DFT results

We ran r2SCAN+rVV10 on Cs2HgO2 [I4/mmm] and found that its density is 6.04 g/cm³, its energy above competing phases is -221 meV/atom and its cohesive energy is 2.80 eV/atom.
We ran DFT-r2SCAN on Pt2GeSiTe2 [P2_1] and found that its density is 10.16 g/cm³, its energy above competing phases is 50 meV/atom and its cohesive energy is 4.57 eV/atom.
When Rb3Au3P2 [R-3m] is calculated with DFT-PBEsol, the density is 6.69 g/cm³.
When CaMg2Cl6 [P-31m] is calculated with DFT-r2SCAN, the density is 2.36 g/cm³, the energy above competing phases is 6 meV/atom and the cohesive energy is 3.83 eV/atom.
We ran r2SCAN+rVV10 on Tl3TaTeS3 [R3m] and found that its density is 6.96 g/cm³ and its cohesive energy is 4.07 eV/atom.
We ran DFT-r2SCAN on SrBi5 [P4/mmm] and found that its density is 9.38 g/cm³, its energy above competing phases is 103 meV/atom, its cohesive energy is 2.45 eV/atom and its states at Fermi level is 0.67 per eV per atom.
When LiPbO(OH) [Pmn2_1] is calculated with rev-vdW-DF2, the density is 6.70 g/cm³.
When Cs2KRhCl6 [Fm-3m] is calculated with r2SCAN+rVV10, the density is 3.53 g/cm³, the energy above competing phases is -2 meV/atom and the cohesive energy is 3.44 eV/atom.
When RhSbS [P2_13] is calculated with DFT-r2SCAN, the density is 7.63 g/cm³, the energy above competing phases is -131 meV/atom and the cohesive energy is 4.32 eV/atom. Experiment gives RhSbS (P213) a density of 7.79 g/cm³ (pyrite type, 298 K, ordered, X-ray density).
We ran DFT-r2SCAN on CaSn2 [Imma] and found that its density is 5.35 g/cm³, its cohesive energy is 3.31 eV/atom and its states at Fermi level is 0.40 per eV per atom.
When K2Te2Se [Immm] is calculated with r2SCAN+rVV10, the density is 4.09 g/cm³ and the cohesive energy is 2.72 eV/atom.
When Mg4Al3Ge4 [C2/m] is calculated with DFT-PBEsol, the density is 3.79 g/cm³ and the states at Fermi level is 0.33 per eV per atom.
We ran DFT-PBEsol on KTh2N3 [Immm] and found that its density is 8.51 g/cm³.
We ran DFT-r2SCAN on TiPd2Pt [I4/mmm] and found that its density is 12.72 g/cm³, its cohesive energy is 5.38 eV/atom and its states at Fermi level is 0.294 per eV per atom.
We ran r2SCAN+rVV10 on Ca2NbO3N [Pca21] and found that its density is 4.16 g/cm³ and its cohesive energy is 6.28 eV/atom.
We ran r2SCAN+rVV10 on InS [I4/mmm] and found that its density is 5.54 g/cm³, its energy above competing phases is 23 meV/atom and its cohesive energy is 3.54 eV/atom. In the lab, InS (Pnnm) shows a density of 5.18 g/cm³.
We ran r2SCAN+rVV10 on KPb2SbTe4 [R-3m] and found that its density is 6.45 g/cm³, its energy above competing phases is 0 meV/atom and its cohesive energy is 3.04 eV/atom.
We ran DFT-r2SCAN on TlBe2(BO3)F2 [R32] and found that its density is 4.74 g/cm³, its energy above competing phases is -26 meV/atom and its cohesive energy is 5.69 eV/atom.
We ran r2SCAN+rVV10 on AuTe2Br [Cmcm] and found that its density is 7.77 g/cm³, its cohesive energy is 2.80 eV/atom and its states at Fermi level is 0.077 per eV per atom.
We ran DFT-r2SCAN on BiPaO4 [R-3m] and found that its density is 10.12 g/cm³ and its cohesive energy is 6.18 eV/atom.
We ran DFT-r2SCAN on Hf2V3Os [R-3m] and found that its density is 12.00 g/cm³, its energy above competing phases is -68 meV/atom, its cohesive energy is 6.20 eV/atom and its states at Fermi level is 0.76 per eV per atom.
When LBO (LiB3O5) [Pna2_1] is calculated with DFT-r2SCAN, the density is 2.48 g/cm³, the energy above competing phases is -2 meV/atom and the cohesive energy is 6.40 eV/atom. In experiments on it, the density is 2.47 g/cm³ (298 K).
When alpha-Hg3S2Cl2 [I213] is calculated with r2SCAN+rVV10, the density is 6.85 g/cm³, the energy above competing phases is -62 meV/atom and the cohesive energy is 2.13 eV/atom. In experiments on it, the density is 6.827 g/cm³ (corderoite, from X-ray cell).
When PtCuBe2 [I4/mmm] is calculated with DFT-PBEsol, the density is 10.97 g/cm³ and the states at Fermi level is 0.31 per eV per atom.
When SrCu [P6_3/mmc] is calculated with DFT-r2SCAN, the density is 4.02 g/cm³, the energy above competing phases is -29 meV/atom, the cohesive energy is 2.92 eV/atom and the states at Fermi level is 0.51 per eV per atom.
We ran r2SCAN+rVV10 on La3AsO4(AsO4)(N3) [P1] and found that its density is 5.27 g/cm³ and its cohesive energy is 5.71 eV/atom.
We ran DFT-r2SCAN on Li2NiAsH [R3m] and found that its density is 3.78 g/cm³, its cohesive energy is 3.03 eV/atom and its states at Fermi level is 0.418 per eV per atom.
When MoTcAlSi2 [I4mm] is calculated with DFT-r2SCAN, the density is 6.73 g/cm³, the energy above competing phases is 161 meV/atom, the cohesive energy is 5.38 eV/atom and the states at Fermi level is 0.72 per eV per atom.
When Li3ReO5 [P2_1] is calculated with DFT-r2SCAN, the density is 5.28 g/cm³ and the cohesive energy is 4.98 eV/atom.
When AgCd(NO2)3 [R3] is calculated with DFT-r2SCAN, the density is 3.58 g/cm³ and the cohesive energy is 3.51 eV/atom.
When AgCd2InSe4 [Pmn2_1] is calculated with r2SCAN+rVV10, the density is 5.65 g/cm³, the energy above competing phases is 2 meV/atom and the cohesive energy is 3.02 eV/atom.
When SnAsI [P3m1] is calculated with r2SCAN+rVV10, the density is 5.20 g/cm³, the energy above competing phases is 109 meV/atom and the cohesive energy is 2.85 eV/atom.